wurtzite AlAs (space group P63mc) by HSE06+D3 => magnetic moment 0.00 μB per atom
Lu3Au3Bi4 (space group I-43d) by HSE => computed band gap 0.54 eV
zinc-blende boron antimonide by r2SCAN+rVV10 => volume 18.0 Å³ per atom
K4Ba3Bi7O21 (space group R-3m) by r2SCAN+rVV10 => volume 15.3 Å³ per atom